DFT results

According to HSE06, LiO (dilithium peroxide) (P42/mmc) has a DOS near EF (about ±0.2 eV) of 0.135 states/eV per atom.
According to HSE06, Al2PtPd (P4/mmm) (lattice fixed to that of Mg2PtPd) has a DOS near EF (about ±0.2 eV) of 0.342 states/eV per atom and an average electron speed at the Fermi level of 8.799 10⁵ m/s.
According to BEEF-vdW, YCd2 (P6/mmm) has a DOS near EF (about ±0.2 eV) of 0.767 states/eV per atom and an average electron speed at the Fermi level of 5.083 10⁵ m/s.
At the mBEEF level, TiCoAl2 (P4/mmm) shows a DOS near EF (about ±0.2 eV) of 0.585 states/eV per atom, an average electron speed at the Fermi level of 3.959 10⁵ m/s, a spin polarization near EF of -10.08 % and a largest on-site spin moment of 1.614 μB.
According to M06-SX, NbRuCu4 (F-43m) has a DOS near EF (about ±0.2 eV) of 0.377 states/eV per atom.
According to MS0, SrLa2Se3 (P-3m1) has a DOS near EF (about ±0.2 eV) of 0.345 states/eV per atom.
At the r2SCAN level, NbWVC3 (Cm) shows a DOS near EF (about ±0.2 eV) of 0.570 states/eV per atom, a Drude ħω_p (rms average over x, y and z) of 3.507 eV and a directionally averaged resistivity–mean free path product of 12.70 10⁻¹⁶ Ω m².
At the r2SCAN+SOC level, Pd2CuSn (P4/mmm) shows a DOS near EF (about ±0.2 eV) of 0.382 states/eV per atom and an average electron speed at the Fermi level of 7.052 10⁵ m/s.
According to r2SCAN, Ag3Te2 (P-3m1) has a DOS near EF (about ±0.2 eV) of 0.415 states/eV per atom, a Drude ħω_p (rms average over x, y and z) of 3.869 eV, an ab-plane unscreened plasma frequency of 4.121 eV, a ħω_p,c of 3.309 eV, a directionally averaged resistivity–mean free path product of 21.97 10⁻¹⁶ Ω m² and a basal-plane ρλ of 19.82 10⁻¹⁶ Ω m².
According to rVV10, VPtTe4 (P-3m1) has a DOS near EF (about ±0.2 eV) of 0.680 states/eV per atom, a spin polarization near EF of 65.83 %, a Hill-averaged shear modulus GH of 16.71 GPa, a Young's modulus E in the Hill approximation of 44.78 GPa, an elastic stiffness c11 of 84.79 GPa and an elastic stiffness c12 of 50.20 GPa.
At the revTPSS level, Ta3Pd2 (I4/mmm) shows a DOS near EF (about ±0.2 eV) of 0.679 states/eV per atom.
At the WC level, Nb2PdSi2 (Immm) (+1.5% axial strain in the [100] direction) shows a DOS near EF (about ±0.2 eV) of 0.336 states/eV per atom, an E_strain of 2.306 meV/atom and an applied uniaxial stress (σ > 0 for tension) of 3.362 GPa.
According to r2SCAN+rVV10, ZrTa3Al2C2 (P3m1) has a DOS near EF (about ±0.2 eV) of 0.320 states/eV per atom.
At the HSE06 level, Nb3VP4 (P3m1) (lattice fixed to that of Hf3VP4) shows a DOS near EF (about ±0.2 eV) of 0.616 states/eV per atom.
According to HSE06, La2Ag2O5 (C2/m) (biaxially strained by -4.5% in the (100) plane) has a DOS near EF (about ±0.2 eV) of 0.206 states/eV per atom, an E_strain of 45.91 meV/atom and a mean biaxial stress (tension positive) of -11.29 GPa.
According to GFN1-xTB (tight binding), TiMo2Se6 (P3m1) (-1.5% biaxial strain in the (0001) plane, other dimensions held) (remark: doubtful: it relaxed to a cell whose proportions differ from the given one's by over 8%) has a DOS near EF (about ±0.2 eV) of 0.484 states/eV per atom, an E_strain of 4.086 meV/atom and a mean biaxial stress (tension positive) of -2.371 GPa.